Computed values

manganese phosphorus trisulfide (MnPS₃), sheet | rSCAN (remark: not the ground state) | electron affinity: 5.10 eV
Fe4PtNi3 (P4/mmm) | DFT (PBEsol) | magnetic moment per atom: 1.59 Bohr magnetons per atom
cubic CsO4Cl (F-43m) | DFT (PBE) | lowest zone-centre optic mode frequency (negative when imaginary): 22.91 cm-1
Pt₂Ni₂GeSi₃ (No. 6), (100) in-plane biaxial strain of -0.8% | DFT (PBEsol) (remark: doubtful) | strain-induced change in total energy: 1.403 meV atom⁻¹
Bi2S3, sheet | DFT-LDA | electron affinity: 5.54 eV
CdPbSSe (R3m) | DFT (PBEsol) | hole effective mass m_h* harmonically averaged over directions: 0.460 m₀
MoRu2Al (Fm-3m) | r²SCAN+rVV10 | compression modulus: 268 GPa
ordered Sn₀.₂₅Si₀.₇₅ (No. 5) | DFT (PBE) | volume per atom: 21.4 Å³/atom
yttrium scandium nitride (Y₃Sc₄N₇) (No. 8), under biaxial strain of -3% in the (001) plane, other dimensions fixed | r2SCAN meta-GGA | calculated lowest direct bandgap: 0.912 eV
lead gallium niobium oxide (Pb₂GaNbO₆) (No. 123) | DFT (PBE) | calculated lowest direct bandgap: 1.102 eV
WPI (No. 187), at 4 GPa | PBE+D3(BJ) | unit-cell edge length a: 3.282 angstrom | unit cell dimension c: 12.04 angstrom | ρ_calc: 10.11 g/cc | average nearest-neighbor distance: 2.600 angstrom | shortest W–neighbor distance in the first coordination shell: 2.426 angstrom | maximum distance from W to its first-shell neighbors: 2.774 angstrom
scandium gallium aluminum nitride (ScGaAlN₃) (No. 107), under biaxial strain of -3% in the (001) plane, other dimensions fixed | DFT (PBE) | hole effective mass m_h* harmonically averaged over directions: 0.264 m₀
In₅AlP₅As (No. 156) | r2SCAN meta-GGA | average electron effective mass: 0.08 m₀
Mo-Co-Ir compound Mo₆CoIr (No. 200) | r2SCAN meta-GGA | calculated bandgap energy: 0.00 eV
Cs2MnCl6 (Fm-3m) | DFT (PBEsol) | ν_VRH: 0.270 | longitudinal wave velocity of the polycrystalline aggregate: 2.478 km s⁻¹ | polycrystalline transverse sound velocity: 1.391 km s⁻¹ | θ_D from elastic constants: 150.5 K
rock-salt scandium monoselenide, uniaxially strained by +2.4% along [111] | WC | electronic density of states near the Fermi level (within about 0.2 eV): 0.640 states/eV per atom | mean carrier speed at the Fermi energy: 6.169 10⁵ m/s | strain-induced change in total energy: 2.503 meV atom⁻¹ | uniaxial stress (tension positive): 1.498 GPa